DFT results

Formula; Space group; System; Theory; Remark; Overall reaction energy, normalised to the number of atoms removed [eV]
crystalline CaO; Fm-3m; etch reaction CaO(s) + 2 HCl(g) + CO(g) → CaCl2(CO)(g) + H2O(g); rev-vdW-DF2//r²SCAN+rVV10; only r2SCAN+rVV10 has a lab check's verdict; 0.54
crystalline CdF2; Fm-3m; etch reaction CdF2(s) + 2 HBr(g) → CdBr2(g) + 2 HF(g); HSE06-D3(BJ)//r²SCAN+rVV10; only r2SCAN+rVV10 has a lab check's verdict; 0.57
MnCl2(10-14); -; reaction Mn* + 2 Cl* + 2 CNCH3(g) → Mn vacancy + MnCl2(CNCH3)2(g) at a top Mn atom (originally bonded to 5 Cl), 1.58 nm² cell; r²SCAN+rVV10; not checked against measurements; 0.92
bulk SrF2; Fm-3m; etch reaction SrF2(s) + iPrOH(g) → SrF(OiPr)(g) + HF(g); rev-vdW-DF2//r²SCAN+rVV10; only r2SCAN+rVV10 has a lab check's verdict; 4.88
crystalline La2O3; P-3m1; etch reaction 1/2 La2O3(s) + 3 HCl(g) + NH3(g) → LaCl3(NH3)(g) + 1.5 H2O(g); RPBE//r²SCAN+rVV10; "only r2SCAN+rVV10 has a lab check's verdict; the last uptake includes an O atom's return to its site"; -1.57
amorphous-phase GaF3; -; reaction Ga* + 3 F* + 2 PMe3(g) → Ga vacancy + GaF3(PMe3)2(g) at a top Ga atom (originally bonded to 5 F), 1.39 nm² cell; r²SCAN+rVV10; "not checked against measurements; one site of one small amorphous model"; 0.46
fluorinated monoclinic HfO2(-111), with 18.3 F per nm²; -; "reaction Hf* + 4 F* + 3 SiH4(g) → Hf vacancy + HfH3F(g) + 3 SiH3F(g) at a top Hf atom (originally bonded to 6 F; already out on the surface, 6.3 Å from its lattice site), in a rebuilt form of the surface, 1.31 nm² cell"; rev-vdW-DF2//r²SCAN+rVV10; "r2SCAN+rVV10 missed its lab check on which materials etch; the surface has many rebuilt forms, and lower ones may exist; the surface is metastable, as it has a lower form"; 5.54
(010) YF3 surface; -; reaction Y* + 3 F* + 2 HCOOH(g) → Y vacancy + YF(HCOO)2(g) + 2 HF(g) at a top Y atom (originally bonded to 8 F), 1.66 nm² cell; HSE06-D3(BJ)//r²SCAN+rVV10; r2SCAN+rVV10 missed its lab check on which materials etch; 5.36
(-111) HfF4 surface; -; reaction Hf* + 4 F* + 3 HCl(g) → Hf vacancy + HfFCl3(g) + 3 HF(g) at a top Hf atom (originally bonded to 6 F), 1.78 nm² cell; RPBE//r²SCAN+rVV10; r2SCAN+rVV10 missed its lab check on which materials etch; 1.82
crystalline LaCl3; P63/m; etch reaction LaCl3(s) + 3 iPrOH(g) → La(OiPr)3(g) + 3 HCl(g); RPBE//r²SCAN+rVV10; only r2SCAN+rVV10 has a lab check's verdict; 3.31
(110) CuBr surface; -; reaction Cu* + Br* + HCl(g) → Cu vacancy + CuCl(g) + HBr(g) at a top Cu atom (originally bonded to 3 Br), 1.78 nm² cell; rev-vdW-DF2//r²SCAN+rVV10; "r2SCAN+rVV10 missed its lab check on which materials etch; the whole slab distorted, so it may not be the real surface"; 2.71
AgCl(100); -; reaction Ag* + Cl* + pyridine(g) → Ag vacancy + AgCl(py)(g) (py = pyridine) at a top Ag atom (originally bonded to 4 Cl), 1.81 nm² cell; r²SCAN+rVV10; "not checked against measurements; the whole slab distorted, so it may not be the real surface"; 1.50
(001) SnF4 surface; -; reaction Sn* + 4 F* + 4 CH3COOH(g) → Sn vacancy + Sn(CH3COO)4(g) + 4 HF(g) at a top Sn atom (originally bonded to 6 F), 1.65 nm² cell; r²SCAN+rVV10; this method missed its lab check on which materials etch; 3.85
bulk InF3; R-3c; etch reaction InF3(s) + en(g) → InF3(en)(g) (en = ethylenediamine); r²SCAN+rVV10; -; 1.37
pristine CuO(111) surface; -; reaction Cu* + 2 HCl(g) + NH3(g) → Cu vacancy holding 2 H + CuCl2(NH3)(g) at a top Cu atom (originally bonded to 3 O), 1.39 nm² cell; RPBE//r²SCAN+rVV10; "not checked against measurements; another spin state is close in energy; its electronic state is in doubt; r2SCAN+rVV10 distorts this crystal's cell"; -1.54
(0001) LaF3 surface; -; reaction La* + 3 F* + 3 Htfac(g) → La vacancy + La(tfac)3(g) + 3 HF(g) (tfac = trifluoroacetylacetonate) at a top La atom (originally bonded to 9 F), 1.33 nm² cell; HSE06-D3(BJ)//r²SCAN+rVV10; r2SCAN+rVV10 missed its lab check on which materials etch; 4.83
β-ZrF4(100) with one added ZrF4 unit; -; reaction Zr* + 4 F* + iPrOH(g) → ZrF3(OiPr)(g) + HF(g) at the added Zr atom (originally bonded to 6 F), 1.54 nm² cell; ωB97M-V//r²SCAN+rVV10; r2SCAN+rVV10 missed its lab check on which materials etch; 2.37
adatom on W(110); -; reaction W* + 4 CO(g) → W(CO)4(g) at the added W atom (originally bonded to 4 W), 1.77 nm² cell; RPBE//r²SCAN+rVV10; not checked against measurements; -1.77
HfF4(100) plus one HfF4 unit; -; reaction Hf* + 4 F* + HNMe2(g) → HfF3(NMe2)(g) + HF(g) at the added Hf atom (originally bonded to 6 F), 1.52 nm² cell; ωB97M-V//r²SCAN+rVV10; r2SCAN+rVV10 missed its lab check on which materials etch; 3.26
(100)-oriented δ-ZnCl2 surface; -; reaction Zn* + 2 Cl* + PEt3(g) → Zn vacancy + ZnCl2(PEt3)(g) at a top Zn atom (originally bonded to 4 Cl), 1.82 nm² cell; rev-vdW-DF2//r²SCAN+rVV10; not checked against measurements; 1.13
ScF3(100) at its fivefold site; -; reaction Sc* + 3 F* + 3 Htfac(g) → Sc vacancy + Sc(tfac)3(g) + 3 HF(g) (tfac = trifluoroacetylacetonate) at a top Sc atom (originally bonded to 5 F), 1.62 nm² cell; r²SCAN+rVV10; "this method missed its lab check on which materials etch; includes a rearrangement of the surface; the vacancy's form may be peculiar to r2SCAN+rVV10"; 3.98
sixfold-coordinated site on the α-AlF3 (01-12) surface; -; reaction Al* + 3 F* + 3 iPrOH(g) → Al vacancy + Al(OiPr)3(g) + 3 HF(g) at a top Al atom (originally bonded to 6 F), 1.92 nm² cell; ωB97M-V//r²SCAN+rVV10; r2SCAN+rVV10 missed its lab check on which materials etch; 6.94
fluorinated anatase TiO2(101) with an F coverage of 10.3 nm⁻²; -; reaction Ti* + 4 F* + HCOOH(g) → Ti vacancy + TiF3(HCOO)(g) + HF(g) at a top Ti atom (originally bonded to 4 O and 2 F), 1.16 nm² cell; r²SCAN+rVV10; this method missed its lab check on which materials etch; 3.99
crystalline CoF2; P42/mnm; etch reaction CoF2(s) + 2 Hhfac(g) → Co(hfac)2(g) + 2 HF(g); HSE06-D3(BJ)//r²SCAN+rVV10; "only r2SCAN+rVV10 has a lab check's verdict; another spin state is close in energy"; 1.24